Within r2SCAN, Pr2Ti3O8Cl2 (Pbcn) is found to have a n(Pr 5d) per atom summed over filled states of 1.2, a VBM-referenced center of mass of the occupied Pr 5d partial DOS of -2.37 eV, a n(Ti 3d) per atom summed over filled states of 2.0, a VBM-referenced center of mass of the occupied Ti 3d partial DOS of -2.81 eV, a n(O 2p) per atom summed over filled states of 4.9 and a VBM-referenced center of mass of the occupied O 2p partial DOS of -1.98 eV.
Within r2SCAN, Sr2Ca6IrPt (Fm-3m) is found to have a n(Ir 5d) per atom summed over filled states of 8.9, a centre of gravity of the occupied Ir 5d states with respect to the Fermi energy of -1.85 eV, a n(Pt 5d) per atom summed over filled states of 9.6 and a centre of gravity of the occupied Pt 5d states with respect to the Fermi energy of -2.98 eV.